r2SCAN gives a Zn atom (neighbours O at 1.94, 1.96 and 2.07 Å; H at 1.62 Å; nearest metal Zn at 2.67 Å; 1.62 Å from the defect) at interstitial H (charge -1; as H on metal; nearest metals Zn at 1.6 Å, Zn at 1.7 Å, Ga at 2.7 Å, In at 2.9 Å and In at 3.3 Å) in InGaZnO<sub>4</sub> (amorphous, quench rate = 3 K/ps) (remark: such values missed their lab check; a learned potential made the glass; usually not the lowest form at this charge) a zinc-67 quadrupolar coupling C_Q of 26.6 MHz and an electric field gradient asymmetry parameter of 0.82.

LAK on r2SCAN geometries predicts that a Zn atom (bonded to 4 O; 2.88 Å from the defect) at interstitial H (charge -1; as a hydroxyl; nearest metals Zn at 2.5 Å, Zn at 2.5 Å, Zn at 2.6 Å, Ga at 2.7 Å and In at 2.8 Å) in amorphous indium gallium zinc oxide with an atomic ratio of In:Ga:Zn = 1:1:2 (remark: such values missed their lab check; a learned potential made the glass; metals trap two of the electrons, and in HSE06 such forms are almost never as stable as charge +1; includes a lasting rearrangement of the glass) has a zinc-67 quadrupolar coupling C_Q of -27.8 MHz.

LAK on r2SCAN geometries gives a Zn atom (bonded to 4 O at 1.91 to 2.03 Å) in a-InZnO (In:Zn = 1:3) (defect-free, quenched sample 3) (remark: such values missed their lab check; a learned potential made the glass) a zinc-67 quadrupolar coupling C_Q of 15.8 MHz.